Simulation summary

When CaSi (Cmcm) is measured, the density is 2.39 g/cm³ (orthorhombic, 298 K). We ran r2SCAN on CrB-type CaSi and found that its ρ_calc is 2.39 g/cm³, its energy above the lowest-energy combination of other phases is -62 meV/atom, its cohesive energy is 3.98 eV atom⁻¹ and its total density of states (TDOS) at EF is 0.37 per eV per atom.